{"formula": "PdPtSn", "sg": "P-62m", "case": "zinc replacing tin (ZnSn) (next to 6 Pd and 3 Pt), site fraction 1/9", "xc": "DFT (r2SCAN)", "D(E) averaged from about 0.4 eV below to about 0.4 eV above EF [states/eV per atom]": 0.317}
{"formula": "CaMg8", "sg": "I4/mmm", "case": "cadmium replacing magnesium (CdMg) (next to 1 Ca and 11 Mg), site fraction 1/24", "xc": "optPBE-vdW", "D(E) averaged from about 0.4 eV below to about 0.4 eV above EF [states/eV per atom]": 0.488}
{"formula": "In2S2Te", "sg": "I41md", "case": "Br substituting for S, 1 in 12", "xc": "hybrid DFT (HSE06)", "substitution energy E_sub [eV]": 1.16}
{"formula": "Ba2AlTe4", "sg": "P21/m", "case": "neutral barium vacancy (VBa) (8-fold site), supercell size: 28 atoms", "xc": "DFT (LDA)", "remark": "doubtful: the cells may differ in a second way, such as a distortion that only some of them made, so their differences needn't come from the stated change", "D(E) averaged from about 0.4 eV below to about 0.4 eV above EF [states/eV per atom]": 0.613}
{"formula": "AlB2", "sg": "P6/mmm", "case": "Co substituting for Al, 1 in 18", "xc": "hybrid DFT (HSE06)", "spin polarization ratio near the Fermi energy [%]": -5.18, "largest atomic spin magnetic moment [μB]": 1.938}
{"formula": "Zr2Ta2MoC5", "sg": "C2/m", "xc": "DFT (r2SCAN)", "lattice parameter a [angstrom]": 5.552, "b lattice parameter [angstrom]": 3.206, "c lattice constant [angstrom]": 13.18}
{"formula": "Zr4Ag3AuZn8", "sg": "Imm2", "xc": "r2SCAN+rVV10+SOC", "D(E) averaged from about 0.4 eV below to about 0.4 eV above EF [states/eV per atom]": 0.465}
{"formula": "BaY2O2(101) surface", "sg": "I4/mmm", "case": "thickness t = 7.7 Å", "xc": "rev-vdW-DF2", "D(E) averaged from about 0.2 eV below to about 0.2 eV above EF [states/eV per atom]": 0.668}